## CuPt-ordered GaAlAs2 (R3m), +3.6% uniaxial strain along [0001]
PBE0@PBE results
theoretical energy band gap: 2.0 eV

## ordered K<sub>0.5</sub>Li<sub>0.5</sub>TaO<sub>3</sub> (R32), under an applied pressure of 3 GPa
PBEsol results
theoretical energy band gap: 2.6 eV

## NbWSe<sub>2</sub>Te<sub>2</sub> (P-6m2)
r2SCAN results
theoretical energy band gap: 0.0 eV

## M'-type dysprosium tantalate, -3% [010] uniaxial strain
r2SCANh results
remark: not the ground state
theoretical energy band gap: 3.9 eV